PBEsol0 run on Ni₂As₂O₇ [C2/m, No. 12], P = 15 GPa finished: maximum local spin moment = 1.739 μB
HSE06 run on MnNiPdO₆ [P312, No. 149] finished: maximum local spin moment = 2.801 μB
HSE06 run on Cu₂MnZrSe₄ [Amm2, No. 38], constrained to the Cu₂MnZrS₄ lattice (remark: doubtful) finished: maximum local spin moment = 4.341 μB
HSE12s run on Zn₃CoN [P4/mmm, No. 123] finished: maximum local spin moment = 2.228 μB